DFT results

| Formula | Symmetry | Method | Formation enthalpy [eV atom⁻¹] |
|---|---|---|---|
| WTiMo2S8 | P-6m2 | vdW-DF2 | -1.01 |
| HfMgPd₂ | #225 | AM05 | -0.69 |
| Cu₄Ru | #139 | r2SCAN | 0.15 |
| RuSc₂Zn₂ | #139 | HSE06 | -0.54 |